Simulation summary

1. (100) 180° domain wall in orthorhombic Pca21 Zr0.75Hf0.25O2, with the tetragonal pattern reversed and the polar layers in register, cations ordered with one Hf in each 12-atom cell: HSE06 on r2SCAN+rVV10 geometries (remark: not checked against measurements; the functionals may have ended in unlike forms of the wall) wall energy 287.9 mJ/m²